Q: What does hybrid DFT (HSE06) give for CaIrO4 (C2/c)?
A: The calculated band-gap energy is 1.25 eV.

Task: estimate the DFT (r2SCAN) result for lithium orthoniobate (Li$_{3}$NbO$_{4}$) (C2/m, no. 12).
Answer: calculated band-gap energy 4.36 eV